Within PBEsol on HSE06 geometries, the Hf-O pair (Hf_Al–O_N) in AlN (charge +1, spin 1/2, about C1 symmetry, nucleus: Al with 4 N at 1.88 to 1.90 Å, 5.28 Å from the atom with the most spin) (remark: the isotropic part lacks core polarization) is found to have an isotropic ²⁷Al HFCC of 35.3 MHz and a ²⁷Al anisotropic hyperfine constant b (A∥ = a + 2b) of 1.44 MHz.
Tc on Al's site in alpha-Al2O3 [R-3c] (charge -1, spin 1/2, about C3 symmetry, nucleus: Al with 6 O at 1.85 to 2.00 Å, 3.54 Å from the atom with the most spin, mean of 3 alike) was studied in r²SCAN on HSE06 geometries (remark: the isotropic part lacks core polarization), where its isotropic ²⁷Al HFCC equals 4.41 MHz and its ²⁷Al anisotropic hyperfine constant b (A∥ = a + 2b) equals 0.69 MHz.